Simulation summary

DFT-HSE06 run on rhombohedral CsAg2AlF6 [#148] finished: calculated electronic band gap = 4.6 eV